First-principles data

Formula  Symmetry  System  Method  Distance from germanium to the furthest atom in its first coordination sphere [Å]  Mean transverse strain ε_trans [%]
GeSiO4  Cmmm  -1.2% uniaxial strain along [001]  PBEsol  1.932  0.390